Simulation summary

AgRu intermetallic [P4/mmm] by WC => formation energy 0.6 eV per atom
Ge₅Si₄C [Imm2], biaxially strained by -0.5% in the (001) plane by SevenNet-l3i5 (machine-learned potential) => energy relative to the unstrained cell 0.311 meV/atom, mean in-plane stress, positive in tension -0.499 GPa
niobium indium gallium carbide (Nb₄InGaC₂) [P6̄m2] by TM => density of states within about 0.2 eV of the Fermi level 0.438 states/eV per atom
chromium cobalt sulfide (CrCo₃S₄) [P4̄3m] by DFT-r2SCAN => lattice constant a 5.083 Å, density 4.515 g/cm³, mean distance to the nearest neighbour 2.164 Å, shortest distance from Co to its first shell of neighbours 2.185 Å, longest distance from Co to its first shell of neighbours 2.185 Å
ordered Ge₁.₅Si₁.₅C [Pm], biaxially strained by +1.5% in the (001) plane by DFT-r2SCAN => density of states within about 0.2 eV of the Fermi level 0.125 states/eV per atom, energy relative to the unstrained cell 5.060 meV/atom, mean in-plane stress, positive in tension 3.374 GPa
Pu [Fddd], +1.2% biaxial strain in the (010) plane by DFT (LDA) => density of states within about 0.2 eV of the Fermi level 2.119 states/eV per atom, mean Fermi velocity 2.449 10⁵ m/s
Ni3Fe2Co2 [Imm2] by PET-OMat-S (machine-learned potential) => lowest optical phonon at the zone centre (negative if imaginary) 81.53 cm⁻¹
Fe3Mn2PdNi6 [Pmm2] by MACE-MPA-0 (machine-learned potential) => lowest optical phonon at the zone centre (negative if imaginary) 97.91 cm⁻¹